- rhombohedral CsAuCl6 in #166: DD-r²SCANH with spin-orbit coupling bandgap difference (lowest direct − fundamental, DD-r2SCANH) 0.00 eV
- Cs2SrCaTh2Cl14 in Cmcm: r²SCAN+rVV10 E_f -2.62 eV/atom
- monoclinic Ba3Sb2B2Se8 in #12: r²SCAN+rVV10 magnetization M 0.00 μB per atom
- PdPtI4 in P21: rev-vdW-DF2 atomic volume 31.9 Å³ per atom
- cubic TlNbF3 in #221: r2SCAN density ρ 7.03 g/cm^3, energy above the convex hull of competing phases 348 meV/atom, energy of cohesion 4.40 eV/atom
- rhombohedral LaSiTe3 in #148: r²SCAN+rVV10 computed energy band gap 1.33 eV
- tetragonal zinc titanium nitride in #141: r2SCAN atomic volume 9.8 Å³ per atom
- orthorhombic LuFe4Hf3O12 in #63: r²SCAN+U density ρ 8.90 g/cm^3, energy above the convex hull of competing phases 65 meV/atom
- CsHgCoF6 in I-4m2: r²SCAN+U computed minimum direct band gap 2.06 eV
- hexagonal BaPa2O6 in #194: r2SCAN density ρ 8.63 g/cm^3, energy above the convex hull of competing phases 19 meV/atom, energy of cohesion 7.31 eV/atom
- monoclinic radium azide in #12: r2SCAN computed energy band gap 3.79 eV
- orthorhombic molybdenum trioxide in #40: r²SCAN+rVV10 density ρ 4.83 g/cm^3, energy above the convex hull of competing phases 30 meV/atom, energy of cohesion 5.70 eV/atom; vs experiment: MoO3 (orthorhombic, Pnma): density = 4.71 g/cm³; MoO3 (rhombic, Pnma): cohesive energy = 5.5367 eV per atom (0 K)